Computed values

| Formula | System | Method | Remark | Isotropic ⁶⁹Ga hyperfine coupling a [MHz] | Axial ⁶⁹Ga hyperfine coupling b (A∥ = a + 2b) [MHz] |
|---|---|---|---|---|---|
| wurtzite GaN | substitutional phosphorus on the nitrogen site (P_N), charge +1, spin 1/2, about C1 symmetry, nucleus: Ga with 3 N at 1.91 to 1.93 Å and 1 P at 2.25 Å, 2.25 Å from the atom with the most spin | PBEsol on HSE06 geometries | the isotropic part lacks core polarization | -30.1 | 7.14 |